Simulation summary

KRbS₃ [Cmc2₁, No. 36], (100) facet, 11.0 Å thick layer by r²SCAN => mean distance to the closest neighbouring atom 2.521 Å, height difference between the highest and lowest nuclei in the film 10.69 Å, closest atom–atom distance 2.057 Å
SnMg₂SiN₄ [Pc, No. 7] by PET-OMAD-S (machine-learned potential) => E_f -0.87 eV/atom